First-principles data

Task: estimate the RPBE result for lateral O diffusion within the coincidence-lattice interface of Ir(111) on Ti-terminated TiN(111) (coincidence-site match of 16:13 surface cells, θ = 13.9°, TiN strain 0.8%, 0.8%) (remark: the same calculation in r2SCAN missed its lab check; an idealized interface).
Answer: energy of the interstitial O above the most stable state of O there 0.00 eV